Simulation summary

- zinc-blende aluminium nitride: r2SCAN+rVV10 elastic shear modulus 132 GPa, elastic modulus 327 GPa; vs experiment: AlN (P63mc): shear modulus 126 GPa (ceramic, hot-pressed), Young's modulus 320 GPa (ceramic, hot isostatically pressed)
- spinel cadmium thiochromite: r2SCAN elastic shear modulus 34 GPa, elastic modulus 92 GPa